Simulation summary

formula	space group	case	functional	remark	result
orthorhombic magnesium zinc sulfide Mg₂ZnS₃	Cmc2₁	-	r²SCAN+rVV10	-	calculated Kane energy parameter of the lowest vertical band-to-band transition 3.97 eV
orthorhombic iron platinum oxide FePtO₄	Cmmm	-	r²SCAN+U	-	bulk modulus 200 GPa
orthorhombic perovskite ScYO₃	-	-	r2SCAN	without LO-TO splitting	top zone-centre optical mode 666 1/cm
monoclinic Sn₂Be₂As₃P	C2	-	r²SCAN+rVV10	-	volume per atom 21 Å^3/atom
cubic bismuth rhodium selenide BiRhSe	P2₁3	temperature: 600, bands: hse06, carriers: holes, doping: 19	AMSET without the carriers' screening of phonons (r²SCAN's bands fitted to HSE06's, without spin-orbit coupling)	-	relative contribution of polar optical phonons to hole scattering in the pure crystal at 600 K 85 %; polar optical phonon scattering rate of holes in the pure crystal at 600 K 24.8 per ps; electrical conductivity σ computed with AMSET for 10¹⁹ cm⁻³ hole doping at 600 K 227 S/cm; AMSET thermopower at 600 K for 10¹⁹ cm⁻³ hole doping 445 μV K⁻¹
orthorhombic silver cadmium aluminum telluride AgCdAlTe₃	C222	-	HSE06	-	calculated minimum direct energy gap 1.59 eV; density 5.41 g/cm^3; energy above the lowest-energy combination of other phases 16 meV atom⁻¹
CaFe2O4-type Gd₂BaO₄	-	-	Boltzmann equation in the hybrid HSE06	without scattering by spins	highest-to-lowest directional ratio of lattice thermal conductivity κl at 300 K obtained by solving the BTE with HSE06 2.53; lowest principal lattice thermal conductivity κ_lat at T = 300 K with the HSE06 hybrid functional 2.56 W/mK; direction-averaged lattice thermal conductivity κ_lat at 300 K from the HSE06 phonon BTE 4.00 W/mK
cubic nickel zinc germanide Ni₂Zn₃Ge	Fd-3m	(100) facet, NSP calculation	r2SCAN	-	surface energy γ 1.2 J/m^2
Ba6ZrS8	Fm-3m	-	Boltzmann equation in r²SCAN	-	relative coherence contribution to the lattice thermal conductivity at 300 K (r2SCAN) 6.29 %; ratio of largest to smallest principal lattice thermal conductivity at 300 K from the phonon Boltzmann equation at the r²SCAN level 1.00; minimum principal component of κph(300 K) from the BTE at the r²SCAN level 2.42 W/mK; average frequency-normalised phonon broadening at 300 K at the r2SCAN level 2.9 %; lattice thermal conductivity (κxx + κyy + κzz)/3 at 300 K (r2SCAN, BTE) 2.42 W/mK
ErZnAsO	P4/nmm	-	HSE06	4f levels left out	calculated VBM–CBM gap 1.7 eV
trigonal manganese scandium oxide Mn₂ScO₆	P-31m	-	r2SCAN	-	thermal-conductivity-weighted median phonon mean free path at 300 K from r2SCAN BTE calculations 31.0 nm; 4-phonon to total scattering rate ratio for heat-carrying modes (phonon BTE, r2SCAN, 300 K) 3.2 %
InSbS3	Pnma	-	G0W0@r²SCAN, with spin-orbit coupling where it matters, averaged at 300 K, over all directions	-	average electron effective mass (G0W0) 0.43 m0
tetragonal nickel zinc germanide Ni₅Zn₂Ge	I4/mmm	-	r2SCAN	-	magnetic moment 0.0 μ_B/atom
monoclinic nickel titanium sulfide NiTi₄S₈	C2/m	-	r2SCAN	-	modulus of elasticity in shear 47 GPa; Young's modulus 113 GPa
rhombohedral zinc aluminum telluride Zn₃Al₂Te₆	R3	-	G0W0@r²SCAN (with r²SCAN's spin-orbit coupling added)	-	calculated G0W0+SOC direct band gap 2.73 eV; calculated minimum direct gap minus fundamental gap from G0W0 with spin-orbit coupling 0.04 eV
orthorhombic InZnAsSe	Pmn2₁	temperature: 900, bands: hse06, carriers: electrons, doping: 19	perturbation theory (r²SCAN)	-	high-frequency dielectric constant ε∞ used in the AMSET calculation 9.1
monoclinic BeLi₂SiS₄	Pc	-	r2SCAN	-	bulk modulus 53 GPa
Mn2FeB2	P4/mbm	-	r²SCAN+DMFT at 600 K with a fixed double counting, paramagnetic, with an assumed rate for phonons	-	ρ(T = 600 K) calculated within DMFT 88 μΩ cm
AgIn3Sb2Te2	P-4m2	-	Boltzmann equation in r²SCAN+rVV10	-	ratio of coherence conductivity κc to total lattice thermal conductivity κL at 300 K (BTE with the r2SCAN functional) 3.00 %; average phonon linewidth-to-frequency ratio at 300 K from the Boltzmann transport equation with r2SCAN 2.70 %
Sr3SbBO3	P63/mmc	-	DD-r²SCANH with spin-orbit coupling	-	calculated VBM–CBM gap 3.4 eV
orthorhombic BaBe₂B₂O₆	Fddd	-	r2SCAN	-	thermal-conductivity-weighted median phonon mean free path at 300 K from r2SCAN BTE calculations 8.5 nm; r2SCAN-BTE orientationally averaged lattice thermal conductivity at 300 K in the isotopically pure limit 4.41 W/mK; 4-phonon to total scattering rate ratio for heat-carrying modes (phonon BTE, r2SCAN, 300 K) 13.9 %
HgCdTeSe	I212121	-	r²SCAN+rVV10	-	bulk modulus 48 GPa
Y5HfN4	C2/m	-	r2SCAN	-	density 6.52 g/cm^3; energy above the lowest-energy combination of other phases 101 meV atom⁻¹; atomisation energy per atom 6.10 eV/atom; electronic density of states at the Fermi level N(EF) 0.33 per eV per atom
tetragonal In₂CuAsS₂	I-4m2	-	HSE06	-	calculated VBM–CBM gap 0.7 eV
orthorhombic intermetallic Mg₇Pt₂Au₂	Imm2	-	r2SCAN	-	density 7.93 g/cm^3; energy above the lowest-energy combination of other phases 14 meV atom⁻¹; atomisation energy per atom 3.39 eV/atom; electronic density of states at the Fermi level N(EF) 0.30 per eV per atom
tetragonal strontium titanium oxide SrTi₄O₉	P4/n	-	HSE06	-	calculated minimum direct energy gap 4.69 eV; calculated Eg^SOC 4.68 eV; density 3.61 g/cm^3; energy above the lowest-energy combination of other phases 103 meV atom⁻¹
orthorhombic intermetallic Y₃In₅	Cmcm	-	r2SCAN	-	ΔEf -0.6 eV/atom
chalcostibite CuSbS₂	-	-	phonons at Γ and the response to a field (r²SCAN+rVV10)	-	εs (AMSET input) 23.0; effective polar phonon frequency in energy units 24 meV
Li2SiSe3	Cc	-	AMSET without the carriers' screening of phonons (r²SCAN's bands fitted to HSE06's, with spin-orbit coupling)	-	fraction of electron scattering due to polar phonons in the pure crystal at 600 K 74 %; AMSET n-type PF_best/PF_worst at 600 K and the optimal doping for the best axis 3.6; (S²σ)_max along the best-performing axis (n-type, T = 600 K, AMSET) 10.3 μW/(cm K²); electrical conductivity at an electron concentration of 10¹⁹ cm⁻³ and 600 K (AMSET) 4 S/cm; electron mobility at n = 10¹⁹ cm⁻³ and 600 K (AMSET) 2 cm2/V·s
orthorhombic thallium copper tin sulfide Tl₂Cu₂SnS₄	Ibam	-	r2SCAN	-	modulus of elasticity in shear 13 GPa; Young's modulus 34 GPa
delafossite CuFeO2	R-3m	-	Boltzmann equation in r²SCAN+U	-	mean phonon Γ/ω (r2SCAN+U, 300 K) 2.0 %
orthorhombic lead platinum oxide Pb₂PtO₄	Pbam	-	r²SCANh	-	calculated VBM–CBM gap 1.4 eV